DFT results

compound & symmetry & theory & average Bader charge of Hf [e] & average Bader charge of Zr [e] & average Bader charge of Mn [e] & average Bader charge of Rh [e] \\
\hline
intermetallic HfZrMnRh & P4mm, No. 99 & r²SCAN & 1.36 & 1.36 & -1.16 & -1.56 \\